DFT results

[r2SCAN+rVV10] C10H9N3O4 (P-1): mean atoms-in-molecules (AIM) basin volume for C = 9.3 Å³, mean atoms-in-molecules (AIM) basin volume for H = 4.7 Å³, mean atoms-in-molecules (AIM) basin volume for O = 16.1 Å³, mean atoms-in-molecules (AIM) basin volume for N = 11.5 Å³
[r²SCAN] Sc8As4S3 (C2/m): shear modulus = 58.8 GPa, Young's modulus = 144 GPa, Poisson's ratio ν = 0.23, mass density = 4.15 g cm⁻³, B = 88.0 GPa, universal anisotropy index (5G_V/GR + KV/KR − 6) = 0.36
[r²SCAN] Pt2PdLa3 (R-3c): average La Bader charge = 1.44 e, average Pd Bader charge = -1.15 e, average Pt Bader charge = -1.58 e
[r²SCAN] Ag4Cu3 (I4mm): mean atoms-in-molecules (AIM) basin volume for Cu = 12.3 Å³, mean atoms-in-molecules (AIM) basin volume for Ag = 16.7 Å³
[r²SCAN] Nb5O9 (P-1): average Nb Bader charge = 2.26 e, average O Bader charge = -1.25 e
[r²SCAN] Ti2Ni2InBi (I-42d): energy spacing of the two uppermost valence bands = 0.00 eV
[r²SCAN] YFe6In6 (Immm): m(Y) = -0.16 μB
[r²SCAN] IrRhTa6 (Pm-3) (remark: metallic, and in good metals electrons carry most of the heat): electron thermal conductivity ke at 300 K (WF law) = 37 W/(m K), K/μ = 1.96, longitudinal speed of sound = 4.97 km/s, shear wave velocity = 2.74 km/s, vm = 3.06 km/s, Debye temp. = 354 K, amorphous limit of the lattice thermal conductivity = 0.88 W/(m K)
[r²SCAN] CoRh2Ir (Cm): maximum local spin magnetic moment μ_spin within a sphere = 2.10 μB
[r²SCAN] AlPr2Ge6 (C2/m): C11 = 126 GPa, C12 = 70.8 GPa, C13 = 41.9 GPa, C22 = 121 GPa, C23 = 38.3 GPa, C33 = 153 GPa
[r2SCAN+rVV10] RuLa7Cl12 (R-3): m*_DOS (electrons) = 8.7 mₑ, conduction-band effective DOS at 300 K = 6.4e+20 per cm³, energy difference from the first conduction band to the next with the same spin = 0.00 eV, effective mass (holes) = 5.7 mₑ, mh* (DOS) = 5.7 mₑ, effective density of states at the valence band edge at 300 K = 3.5e+20 per cm³
[HSE] UCdPb2S6 (R3): calculated band gap = 1.9 eV
[r²SCAN] Pb5P3O12F (P63/m): shear modulus = 27.9 GPa, Young's modulus = 74.4 GPa, Poisson's ratio ν = 0.33, mass density = 7.08 g cm⁻³, B = 73.3 GPa, universal anisotropy index (5G_V/GR + KV/KR − 6) = 0.12
[r²SCAN] TaCa3As3O (Pnma): absolute value of the nuclear quadrupole coupling constant of oxygen = 0.084 MHz, highest O NQR frequency = 0.022 MHz
[r²SCAN] Sc2Ru5InSi2 (P4/mbm): 3d-projected electron count per Sc site in the occupied bands = 1.7, centroid of the occupied Sc 3d PDOS (EF = 0) = -1.96 eV, 4d-projected electron count per Ru site in the occupied bands = 7.6, centroid of the occupied Ru 4d PDOS (EF = 0) = -2.16 eV, 5s-projected electron count per In site in the occupied bands = 1.0, centroid of the occupied In 5s PDOS (EF = 0) = -6.25 eV
[r²SCAN] PtHo (Pnma): formation energy from the elements = -1.4 eV atom⁻¹; vs experiment: formation enthalpy -243.5 kJ/mol (298 K, high temperature calorimetry)
[r²SCAN] GaTi2HfC (P4/mmm): 5d-projected electron count per Hf site in the occupied bands = 3.1, centroid of the occupied Hf 5d PDOS (EF = 0) = -2.81 eV, 3d-projected electron count per Ti site in the occupied bands = 2.8, centroid of the occupied Ti 3d PDOS (EF = 0) = -2.13 eV, 4s-projected electron count per Ga site in the occupied bands = 1.2, centroid of the occupied Ga 4s PDOS (EF = 0) = -7.08 eV
[r²SCAN] Gd3CuO6 (P-1): C24 = 8.6 GPa, C25 = -6.1 GPa, C26 = 6.0 GPa, C34 = -7.6 GPa, C35 = -23.7 GPa, C36 = 6.3 GPa
[r2SCAN+rVV10] GaAl2Sb3 (Cc): compression modulus = 57 GPa
[r2SCAN+rVV10] NbAgS3 (P-1): C44 = 17.0 GPa, C55 = 17.6 GPa, C66 = 5.8 GPa, C14 = 8.0 GPa, C15 = 0.7 GPa, C16 = -1.0 GPa
[r²SCAN] Zn8IrNi2 (Cmmm): Im ε_inter at ħω = 0.5 eV = 84, Im ε_inter at ħω = 0.75 eV = 49, Im ε_inter at ħω = 1 eV = 37, Im ε_inter at ħω = 1.25 eV = 24, Im ε_inter at ħω = 1.5 eV = 19, Im ε_inter at ħω = 2 eV = 13
[r²SCAN] Zr3Ga2 (P4/mbm): density of states at the Fermi energy = 0.66 per eV per atom
[r2SCAN+rVV10] La2NIBr2 (C2/m): V/N = 30 Å3/atom
[r²SCAN] SnNi2Sc (P63/mmc): electric field gradient (EFG) Vzz at scandium nuclei = 6.06 ×10²¹ V/m², Sc-site field-gradient asymmetry parameter = 0.00, absolute value of the nuclear quadrupole coupling constant of scandium = 32.2 MHz, highest Sc NQR frequency = 6.91 MHz, electric field gradient (EFG) Vzz at nickel nuclei = -1.71 ×10²¹ V/m², Ni-site field-gradient asymmetry parameter = 0.00
[r²SCAN] Mn4YBaP4 (P4/mmm): formation energy from the elements = -1.0 eV atom⁻¹
[r2SCAN shifted to the HSE06 gap] V6BaCs4O18 (R3c): long-wavelength refractive index = 1.84, electronic dielectric constant = 3.37, refractive index at 589 nm = 1.88, Δn (long-wavelength limit) = 0.013, birefringence Δn at 589 nm = 0.012, Abbe number = 25
[r²SCAN] Ag5Hf3 (P4/mmm): mean atoms-in-molecules (AIM) basin volume for Hf = 19.9 Å³, mean atoms-in-molecules (AIM) basin volume for Ag = 18.5 Å³
[r²SCAN] Sc2S (P63/mmc): m(Sc) = 0.32 μB
[HSE] CuSrTeF (P4/nmm): calculated band gap = 2.5 eV
[r²SCAN] Mg8Rh2Pd (C2/m): maximum ρλ over the transport axes = 16.6 ×10⁻¹⁶ Ω m²
[r²SCAN] Ni7MgAs2 (I4/mmm): shear modulus = 59.1 GPa, Young's modulus = 158 GPa, Poisson's ratio ν = 0.34, mass density = 7.71 g cm⁻³, B = 161 GPa, universal anisotropy index (5G_V/GR + KV/KR − 6) = 0.71
[r2SCAN+U] MnAg2F5 (C2/c): compression modulus = 58 GPa